First-principles data

## Nb2Ca2O7 (No. 162)
DFT (r2SCAN) results
density: 2.95 g/cm³
energy above competing phases: 124 meV/atom
cohesive energy: 6.43 eV/atom
experiment: Nb2Ca2O7 (phase not stated): density = 4.39 g/cm³

## InGa7N8 (Cm)
DFT (r2SCAN) results
density: 6.26 g/cm³
energy above competing phases: 30 meV/atom
cohesive energy: 4.34 eV/atom

## Sr3RhC3N3 (No. 176)
DFT (r2SCAN) results
density: 3.97 g/cm³
energy above competing phases: -46 meV/atom
cohesive energy: 5.54 eV/atom

## ZnHf2C (No. 63)
DFT (r2SCAN) results
density: 11.54 g/cm³
energy above competing phases: 16 meV/atom
states at Fermi level: 0.36 per eV per atom

## Al3Se4 (No. 215)
DFT (PBEsol) results
density: 3.94 g/cm³
energy above competing phases: 169 meV/atom
states at Fermi level: 0.45 per eV per atom

## SnPdSe2 (No. 166)
r2SCAN+rVV10 results
density: 7.56 g/cm³
energy above competing phases: 124 meV/atom
cohesive energy: 3.67 eV/atom
states at Fermi level: 0.58 per eV per atom

## Fe2As (No. 129)
DFT (r2SCAN) results
density: 7.39 g/cm³
energy above competing phases: 42 meV/atom
cohesive energy: 4.10 eV/atom
states at Fermi level: 0.43 per eV per atom

## PrCO (No. 12)
hybrid DFT (HSE06) results
density: 5.64 g/cm³
energy above competing phases: 54 meV/atom

## Al5Se8 (No. 216)
DFT (PBEsol) results
density: 4.57 g/cm³
energy above competing phases: 55 meV/atom
states at Fermi level: 0.57 per eV per atom

## Ti3Sr2O8 (No. 59)
DFT (r2SCAN) results
density: 4.79 g/cm³
energy above competing phases: 25 meV/atom
cohesive energy: 6.50 eV/atom

## SrGeP2O8 (No. 12)
DFT (r2SCAN) results
density: 3.97 g/cm³
energy above competing phases: -23 meV/atom
cohesive energy: 5.48 eV/atom

## Sn3Ti5O (No. 193)
DFT (PBEsol) results
density: 6.95 g/cm³
energy above competing phases: 6 meV/atom
states at Fermi level: 0.60 per eV per atom

## CuCo3N (No. 221)
revTPSS results
density: 8.35 g/cm³
states at Fermi level: 0.67 per eV per atom

## Hf2N2Se (P-3m1)
DFT (r2SCAN) results
density: 10.31 g/cm³
energy above competing phases: 14 meV/atom
cohesive energy: 6.88 eV/atom

## Zn2BaO3 (No. 71)
DFT (r2SCAN) results
density: 6.59 g/cm³
energy above competing phases: 23 meV/atom
cohesive energy: 4.28 eV/atom

## SnBa4Sb (No. 107)
r2SCAN+rVV10 results
density: 5.02 g/cm³
energy above competing phases: 76 meV/atom
cohesive energy: 3.41 eV/atom
states at Fermi level: 0.49 per eV per atom

## Dy2PbTe4 (No. 10)
DFT (r2SCAN) results
density: 6.89 g/cm³
energy above competing phases: 30 meV/atom

## AuHgS (No. 12)
DFT (r2SCAN) results
density: 9.55 g/cm³
energy above competing phases: -11 meV/atom

## Ga2Co2Ge (No. 164)
DFT (r2SCAN) results
density: 8.25 g/cm³
energy above competing phases: 16 meV/atom
cohesive energy: 3.95 eV/atom
states at Fermi level: 0.61 per eV per atom

## In3Zr10Sb3 (No. 189)
DFT (r2SCAN) results
density: 7.42 g/cm³
energy above competing phases: 4 meV/atom
cohesive energy: 5.09 eV/atom
states at Fermi level: 0.48 per eV per atom

## RuBaSi (No. 129)
DFT (r2SCAN) results
density: 4.92 g/cm³
energy above competing phases: -26 meV/atom
states at Fermi level: 0.52 per eV per atom

## GaFeO3 (No. 148)
r2SCAN+U results
density: 5.78 g/cm³
experiment: GaFeO3 (orthorhombic, Pna21): density = 5.53 g/cm³ (single crystal, X-ray density, Ga(2-x)Fe(x)O3 with x near 1, X-ray diffraction)

## Cs6SiS4 (No. 186)
r2SCAN+rVV10 results
density: 3.79 g/cm³
energy above competing phases: 172 meV/atom
cohesive energy: 3.09 eV/atom
states at Fermi level: 0.26 per eV per atom

## CoMo4Zr9 (No. 194)
DFT (r2SCAN) results
density: 7.46 g/cm³
energy above competing phases: 6 meV/atom
cohesive energy: 5.70 eV/atom
states at Fermi level: 0.91 per eV per atom